First-principles data

Q: What does DFT (r2SCAN) give for cubic intermetallic Fe7Co (No. 229)?
A: The orbital-resolved DOS at EF for Fe 3d (eV⁻¹ per Fe atom) is 0.71 and the orbital-resolved DOS at EF for Co 3d (eV⁻¹ per Co atom) is 0.42.

Task: estimate the DFT (r2SCAN) result for cubic Ba2BiZnO6 (barium bismuth zinc oxide) (No. 225).
Answer: orbital-resolved DOS at EF for Ba 5d (eV⁻¹ per Ba atom) 0.023, orbital-resolved DOS at EF for Bi 6s (eV⁻¹ per Bi atom) 0.001, orbital-resolved DOS at EF for Bi 6p (eV⁻¹ per Bi atom) 0.014, orbital-resolved DOS at EF for Zn 3d (eV⁻¹ per Zn atom) 0.25 and orbital-resolved DOS at EF for O 2p (eV⁻¹ per O atom) 0.82